formula & symmetry & system & method & remark & result \\
\hline
Ia-3 In$_2$O$_3$ with 4.8×10²⁰ Br atoms/cm³ occupying 1.04% of the O positions & - & periodic neutral impurities, r2SCAN lattice of the undoped host, spin-orbit coupling neglected & r2SCAN meta-GGA & the same calculation in HSE06 missed its lab check & absorption-edge blueshift of the pristine host in the rigid-band approximation (RBA) at equivalent electron doping 0.854 eV; m*$_{opt}$ (undoped host, rigid bands, same electron concentration) 0.329 m_e; ħω_p (unscreened, undoped host in the RBA, equal electron density) 1.41 eV \\
rhombohedral indium gallium zinc oxide & R3m, rhombohedral & substitutional Gd impurity at the Zn site ($\mathrm{Gd_{Zn}}$), ordered structure, charge state +1, phonon-carrier scattering neglected, defect concentration 1×10²⁰ cm⁻³, directionally averaged & HSE06 (partly with r2SCAN force constants) + T-matrix and Boltzmann transport & the same calculation in r2SCAN missed its lab check on dopants that give free carriers; the defect's scattering is probably a little low; the real, disordered material conducts heat much less well & κ$_{lat}$ at 300 K with the defect modeled as a pure force-constant perturbation 20.4 W/m·K \\
Re substituting for Ti in amorphous Ti$_{38}$B$_{25}$N$_{37}$ & - & avg. over sites & r2SCAN meta-GGA & not checked against measurements; a learned potential made the glass & substitutional defect formation energy (bulk Re and bulk Ti reservoirs) 3.01 eV \\
interstitial H near the interface of SiO2 on relaxed Si0.25Ge0.75(001) & - & distance from interface 1 8.6 Å into Si$_{0.25}$Ge$_{0.75}$, charge +1 structure bonded to 1 Ge + 1 Si, charge -1 structure bonded to 1 Si & HSE06 hybrid DFT & one site in one model; this method missed its lab check & energy of the +1/-1 transition level relative to the valence-band edge of Si$_{0.25}$Ge$_{0.75}$ 0.33 eV; E$_{CBM}$(Si$_{0.25}$Ge$_{0.75}$) − ε(+1/-1) 0.51 eV; +1/-1 CTL referenced to the VBM of amorphous SiO$_2$ 4.70 eV; trap level (+1/-1) below E$_C$ of a-SiO$_2$ 2.78 eV \\